Simulation summary

PW6B95-D3(BJ)//ωB97X-D3(BJ) gives the reactant complex of the gas-phase oxidative addition Rh(acac) + Cl2 → Rh(acac)Cl2 (triplet; acac: acetylacetonate) (remark: not checked against measurements; a ground state's spin is unsure) an enthalpy at 298 K relative to the separated reactants of -73.5 kJ/mol.